Computed values

O vacancy (V_O) in an MIM stack of amorphous Al2O3 with W(110) electrodes, in amorphous Al2O3, 8.4 Å from the outermost electrode layer at interface 2, site with 3 Al nearest neighbours, areal density 8.8×10¹³ cm⁻²; LAK (remark: one site in one model; another charge is nearly as low); charge state at the electrode's Fermi level 2 e
Ni in place of one Cu atom 3.5 Å below the Al-terminated θ-CuAl2(001) surface; RPBE on rescaled rev-vdW-DF2 geometries (remark: the same calculation in rev-vdW-DF2 missed its lab check on pure metals); substitution energy (Ni taken from ferromagnetic solid Ni, Cu returned to solid Cu) -1.00 eV
amorphous phase of InGaZnO4 (3 K/ps quench), Ga atom (neighbours O at 1.83, 1.83, 1.83 and 1.92 Å; nearest metal In at 2.93 Å), pristine, quenched model 7; r2SCAN ΔSCF (remark: not checked against measurements; a learned potential made the glass); core-level Ga 2p binding-energy shift (relative to its element's mean in the defect-free film) 0.34 eV
(CH3)2NNH2 adsorbed on the Ir(111) surface precovered with 11.6 × 10^14 F atoms/cm², slab cell with a surface area of 1.03 nm²; rev-vdW-DF2 (remark: this method missed its lab check on clean surfaces); adsorption energy (negative if bound) -3.93 eV; change in adsorption energy from the clean surface (positive if weaker) -2.09 eV
Σ13 (510)[001] symmetric tilt grain boundary in rock-salt MgO; r2SCAN (remark: from thin grains and few k-points, so it can be tenths of an eV off); highest occupied level relative to the bulk valence band maximum 0.02 eV; lowest empty level relative to the bulk conduction band minimum -1.56 eV
monoclinic ZrO2, Al–H complex (Al_{Zr}–H_{i}), charge 0, C1 symmetry, atom: the defect's H, with 1 O as neighbours; r2SCAN; on-site force constant (stiffest axis, with all other atoms held) 46.5 eV/Å²; on-site force constant (middle axis, with all other atoms held) 3.26 eV/Å²; on-site force constant (softest axis, with all other atoms held) 0.98 eV/Å²; harmonic zero-point energy with H less that with D 88 meV
reaction C2* → 2 C* on Mo/N-terminated β-Mo2N(001); optB88-vdW//rev-vdW-DF2 (remark: the same calculation in rev-vdW-DF2 missed its lab check; the saddle has no imaginary mode on a rigid slab; a lower path, on which other bonds change too, may exist); activation barrier from the adsorbed reactant 1.95 eV
bare C54-TiSi2(001), reaction Hf(NMe2)4 → C8H23HfN4* + H* (by C-H scission; Hf(NMe2)4 = tetrakis(dimethylamido)hafnium) at a full inhibitor layer of butylphosphonic acid (bound by BuPO3H2 → PC4H10O3* + H*; 3.8 per nm²), 1.57 nm² cell; rev-vdW-DF2//r2SCAN+rVV10 (remark: not checked against measurements; the slab has a lower form); reaction energy (from the separated reactants to the adsorbed products) 0.57 eV
an isolated pair of neutral Co and Rb atoms, lowest electronic state found, relative to the separate atoms; scalar-relativistic Hartree-Fock (remark: not checked against measurements); interaction energy (0.6 Å apart) 910.5 eV; interaction energy (0.7 Å apart) 535.1 eV; interaction energy (0.8 Å apart) 307.4 eV; interaction energy (0.9 Å apart) 181.3 eV; interaction energy (1 Å apart) 112.3 eV; interaction energy (1.1 Å apart) 72.77 eV
fragmentation of adsorbed CH2OH into CH2 and OH adspecies on Si-terminated Mo5Si3(110); optB88-vdW//rev-vdW-DF2 (remark: the same calculation in rev-vdW-DF2 missed its lab check); activation barrier from the adsorbed reactant 0.49 eV
(0001)-oriented wurtzite Al0.67Sc0.33N between shorted (111)-oriented aluminum electrodes, sharp-interface monodomain model, 8 cation planes, ordered supercell with zigzag minority-cation chains, Al (fcc, Fm-3m) strained to the film's in-plane cell; r2SCAN+rVV10 (remark: not checked against measurements); lower principal strain of the electrode to fit the film (positive if tensile) 0.0 %; higher principal strain of the electrode to fit the film (positive if tensile) 0.5 %
H2O2 on hydroxylated α-cristobalite SiO2(101) with 4.9 Q3 silanols per nm², molecular adsorption, coverage 0.61 nm⁻²; r2SCAN+rVV10; deformation energy of the surface 0.22 eV; deformation energy of the adsorbate 0.02 eV; interaction energy of the deformed adsorbate and surface -0.99 eV; nonlocal dispersion term of the adsorption energy -0.10 eV; zero-point energy change on adsorption 0.08 eV; highest harmonic wavenumber of the adsorbate 3751 cm-1
pristine Mo(110), reaction [C8H17S]* + MoCl5 → Cl* + [C8H17S]MoCl4* at a full inhibitor layer of 1-octanethiol (bound by OctSH → C8H17S* + ½ H2; 5.9 per nm²), 10 Pa gas pressure, 1.54 nm² cell; transition-state theory on rev-vdW-DF2//r2SCAN+rVV10 (remark: not checked against measurements; from a constrained structure, not a true saddle; its electronic state is in doubt; the top may be a constrained point on the way into the layer; with estimated vibrations); log10 of the reverse rate constant in s⁻¹ (400 °C) -9.2
Ir/TiN/Ir trilayer of fcc Ir(111) and rock-salt TiN(001), the TiN being 2 atomic planes thick, layers named in order from the bottom, domain matching 16:11:16 in surface cells, strain within 2.4%, close-packed rows offset in azimuth by 4° then 4° relative to the preceding layer, one lead twinned relative to the other; r2SCAN (remark: an idealized interface); interlayer spacing (between the TiN and the upper Ir) 2.45 Å; shortest N-Ir distance (between the TiN and the upper Ir) 2.17 Å; shortest Ti-Ir distance (between the TiN and the upper Ir) 2.54 Å
S site substituted by NH in free-standing 2D 1T-SnS2; HSE06 (remark: such sites, shapes and spins missed their lab check); net spin moment (charge +2) 0.0 μB; net spin moment (charge 0) 0.0 μB
RP Sr5Ti4O13, stress-free, space group Ccce; r2SCAN+rVV10 (remark: not checked against measurements); share of O in the valence band edge 0.98; share of Ti in the conduction band edge 0.95